DFT results

formula  system  method  remark  result
α-cristobalite SiO<sub>2</sub>(101) surface with 2.4 trimethylsiloxy groups/nm² and 2.4 OH/nm²  etch step (*O)Si(CH3)3 + HF(g) + NH3(g) → (*O)SiF(CH3)2 + CH4(g) + NH3(g) (HF replacing CH3, with NH3 as the proton's relay), in-plane supercell area: 1.63 nm2  transition-state theory on ωB97M-V//r²SCAN+rVV10  r2SCAN+rVV10 missed its lab check on barriers; a higher saddle may lie on the way  log10 of the rate constant of crossing the barrier in s⁻¹ (from the adsorbed state, 25 °C) -23.7; log10 of the rate constant of crossing the barrier in s⁻¹ (from the adsorbed state, 250 °C) -8.1; log10 of the rate constant of crossing the barrier in s⁻¹ (from the adsorbed state, 600 °C) 0.3
Si(111), with one H on each top Si atom  etch step (*Si)GeCl3 → *SiCl + GeCl2(g) (GeCl2 leaving), 1.15 nm² cell  transition-state theory on HSE06-D3(BJ)//r²SCAN+rVV10 with a CCSD(T) cluster correction  r2SCAN+rVV10 missed its lab check on barriers  log10 of the rate constant of crossing the barrier in s⁻¹ (25 °C) -9.8; log10 of the rate constant of crossing the barrier in s⁻¹ (250 °C) 0.0; log10 of the rate constant of crossing the barrier in s⁻¹ (600 °C) 5.3
otherwise H-covered Si(110)  reaction CH3* + H* → CH4(g) (recombinative desorption) at two bonded surface atoms (Ge-CH3 and Ge-H), 1.25 nm² cell  transition-state theory on rev-vdW-DF2//r²SCAN+rVV10  r2SCAN+rVV10 missed its lab check on barriers  log10 of the rate constant of crossing the barrier in s⁻¹ (from the start of the path, 400 °C) -3.7; log10 of the rate constant of crossing the barrier in s⁻¹ (from the start of the path, 600 °C) 0.3; log10 of the rate constant of crossing the barrier in s⁻¹ (from the start of the path, 800 °C) 2.9; log10 of the rate constant of crossing the barrier in s⁻¹ (from the start of the path, 1000 °C) 4.6